Computed values

| crystal | space group | theory | onset of direct absorption at 1 per μm [eV] | calculated onset above band gap [eV] | onset of direct absorption at 10 per μm [eV] | direct absorption at 589 nm [per μm] | efficiency of an ideal solar cell 0.5 μm thick by direct absorption [%] |
|---|---|---|---|---|---|---|---|
| CaZr(BO3)2 | R-3 | r²SCAN shifted to the HSE06 gap | 6.33 | 0.04 | 6.79 | 0.00 | 0.0 |
| MgNiSi2O6 | C2/c | r²SCAN+U shifted to the HSE06 gap | 6.01 | 0.12 | 6.73 | 0.00 | 0.0 |
| Al4As2O9 | Pbam | r²SCAN shifted to the HSE06 gap | 5.66 | 0.44 | 6.12 | 0.00 | 0.0 |
| Cs2SbBr5 | I4mm | r²SCAN+rVV10 shifted to the HSE06 gap | 3.66 | 0.35 | 3.71 | 0.00 | 0.6 |